Within r2SCAN, tetragonal Mn12Zn4CN3 (P4/mmm) is found to have a magnetization M of 0.7 μ_B/atom. BaCuO2(O2) (P-1) was studied in r2SCAN, where its magnetization M equals 0.0 μ_B/atom. TiBr3 (P-1) was studied in r2SCAN+U+rVV10, where its magnetization M equals 0.2 μ_B/atom. Within r2SCAN+rVV10, monoclinic V2MoTe5Se (Cm) is found to have a magnetization M of 0.0 μ_B/atom.